We ran GAM on Cd substituting for Ag in Y3Ag3SnSe8 (R-3m) (1 in 6) (remark: doubtful: it includes the strain energy of another functional's geometry) and found that its substitutional energy is -0.54 eV.
When RuCo₂CuAl₄ (P4/mmm, #123) is calculated with HSE06, the DOS within ~0.4 eV of EF is 0.206 states/eV per atom.
We ran PBEsol on Co5RhNi5 (P1) and found that its volume per atom is 10.8 Å³/atom.
We ran r2SCAN+D3(BJ)-ATM on Zr₃TiO₈ (Cmmm, #65) and found that its heat of formation is -3.59 eV atom⁻¹.